DFT results

Formula  Space group  Case  Method  Surface energy [J/m2]
Ca2SiSe4  Pnma  (110) surface, top layer Se, then Se  r²SCAN+rVV10  0.80